Calculated properties

amorphous InGaZnO4 surface with OH at an areal density of 6.9 nm⁻², Hf atom (bonded to 4 Cl, and to 2 O of the surface) of intact adsorbed HfCl4, coverage 0.86 × 10¹⁴ cm⁻² by HSE06 ΔSCF on r2SCAN+rVV10 geometries (remark: not checked against measurements; one small patch, and a learned potential made the glass; the surface is metastable, as it has a lower form; a bond of the surface opens; less sure for a transition metal in a compound) -> EB(Hf 4f7/2) − EB(Hf 4f7/2 of Hf bonded to 4 Cl in gas-phase HfCl4) -2.97 eV